Simulation summary

- Cd$_2$SeTe (#122): Stillinger-Weber (force field) volume 30.7 Å³/atom
- Cu$_2$HfP$_2$ (0001) surface (#164), 12.1 Å thick film: PBEsol surface energy 0.78 J/m2
- La$_4$ZnAl$_2$ (#166): r2SCAN+SOC formation energy -0.27 eV/atom
- TaSnSe$_2$ (#194), Hf$_{\mathrm{Ta}}$ defect, 1 in every 8 substituted: r2SCAN+rVV10 density of states within about 0.4 eV of the Fermi level 0.417 states/eV per atom
- Sc4GeTe4 (C2/m): r2SCAN density of states within about 0.4 eV of the Fermi level 0.123 states/eV per atom
- Zn$_3$Cd$_2$S$_3$Se$_2$ (#71): r2SCAN (remark: doubtful: the cell and its end members may not have kept one structure) energy of mixing from Cd5S3Se2 and Zn5S3Se2 in the Immm structure 36.39 meV/atom
- TiTa$_4$Nb$_5$ (#123): PET-OMat-S (machine-learned potential) shear modulus (Hill average) 15.62 GPa, Young's modulus (Hill average) 45.41 GPa, elastic constant C11 208.9 GPa, elastic constant C12 140.9 GPa, elastic constant C13 143.2 GPa, elastic constant C33 199.0 GPa
- Mn2Zn5 (C2/c), (110) surface, 8.6 Å film: r2SCAN (remark: not the ground state; doubtful) spin polarisation near the Fermi level -28.66 %
- FeVO4 (I-4m2): PBEsol lattice constant a 5.759 Å, lattice constant c 8.182 Å
- Zn$_3$PBrI$_2$ (#6), neutral v$_{\mathrm{I}}$ defect (2-fold site), 28-atom supercell, referenced to the pure elements: r2SCAN formation energy 3.09 eV
- SrZn$_3$Ga$_9$ (#2), neutral H$_{\mathrm{i}}$ defect, supercell size: 26 atoms: HSE06 density of states within about 0.4 eV of the Fermi level 0.280 states/eV per atom
- CsSr$_2$Nb$_3$O$_{10}$ (#123), neutral v$_{\mathrm{O}}$ defect (5-fold site), 32-atom supercell, referenced to the pure elements: MACE-MPA-0+D3(BJ) (machine-learned potential) formation energy 4.73 eV
- scheelite-type calcium molybdenum oxide (#88), Ti$_{\mathrm{Mo}}$ defect, 1 in every 8 substituted: DD-r2SCANH net spin moment of the cell 2 μB
- LuPt$_5$As (#123): AM05 density of states within about 0.4 eV of the Fermi level 0.264 states/eV per atom
- Sc3MoN4 (P2/c), neutral Sc vacancy (site 2 of 3), 32-atom cell, from the pure elements: PBEsol formation energy 5.57 eV
- Mg$_8$Pd$_2$Sn$_3$ (100) surface (#65), 4.3 Å thick film: HSE06 (remark: doubtful: it includes the strain energy of another functional's geometry) surface energy 0.54 J/m2